According to r²SCAN on r²SCAN+rVV10 geometries, an O atom (bonded to C, and to Si of the surface) of intact adsorbed EtCOOH on bare NiSi(010), in the setting Pnma, whose b is the shortest axis (coverage 0.89 per nm²) (remark: the thin slab distorts; the surface is metastable, as it has a lower form; at best metastable, as a reacted form is lower; a bond of the surface opens) has a Bader charge of O (ground state) of -1.37 e, a Bader charge of O (with the core hole, counting its charge) of -0.82 e and an adsorbate's gain of Bader electrons with the core hole (which overstates the charge transfer) of 0.44.
According to r²SCAN, Zr on Si's site next to a vacancy of O in alpha-quartz SiO2 (P3221) (charge +2, atom: O with 3 Si at 1.77 to 1.84 Å, 1.8 Å from the defect) has a Bader charge of O (ground state) of -1.65 e and a change in the Bader charge of O (from the perfect crystal) of -0.03 e.
According to r²SCAN on r²SCAN+rVV10 geometries, a surface O atom (bonded to H, and to Si of the adsorbate; donating an H bond to O; 1.2 Å below the adsorbate-free surface's top heavy atom) beside reacted SiH2 (turned into H3OSi (with OH from the slab, on Al)) on amorphous Al2O3 with 7.2 OH per nm² (coverage 0.90 per nm²) (remark: one small patch, and a learned potential made the glass; the surface is metastable, as it has a lower form; other products may be lower) has a Bader charge of O (ground state) of -1.49 e and a Bader charge of O (with the core hole, counting its charge) of -0.89 e.
According to r²SCAN, a vanadium-on-Ga substitution in β-Ga$_2$O$_3$ (charge +2, on the Ga site with 4 O at 1.84 to 1.87 Å, atom: O with 1 V at 1.73 Å and 1 Ga at 2.11 Å, 1.7 Å from the defect) has a Bader charge of O (ground state) of -1.12 e and a change in the Bader charge of O (from the perfect crystal) of 0.19 e.